Calculated properties

Calculations on Tl$_{2}$SrPbI$_{6}$ [C2/m, monoclinic] (-4.5% biaxial strain in the (001) plane, other dimensions held) with r²SCAN yield a mean electron effective mass of 0.35 m_e.